Si-O scission by HF(aq) in Si(OH)3-OSn(OH)3 (Sn silicate cluster), 3 further explicit waters, etchant at 1 mol/L, associative path / PBE0-D3(BJ)/SMD//B3LYP-D4 (remark: this method missed its lab check; includes the metal's uptake of water; the metal may hold too few waters; forms with a further bridge, which can be much lower, were left out) / free energy of the pre-reaction complex with respect to the isolated reactants at 25 °C -34.6 kJ/mol / ΔG of TS1 for Si-F bond formation at 25 °C with respect to the separate reactants 30.0 kJ/mol / Gibbs free energy of the intermediate (adduct) relative to the separated reactants at 25 °C -22.2 kJ/mol / Gibbs free energy of TS2 (Si–O bond cleavage) relative to the separated reactants at 25 °C -5.2 kJ/mol / Gibbs free energy of the product complex relative to the separated reactants at 25 °C -26.6 kJ/mol